First-principles data

Task: estimate the PBE+D3(BJ) result for SSb₂SeTe (P2₁/m).
Answer: calculated band gap 0.0 eV

Task: estimate the HSE06@PBE result for the (0 1 0) surface plane of N₂Na₃O₆P (Imm2) (15.7 Å thick layer).
Answer: calculated band gap 4.2 eV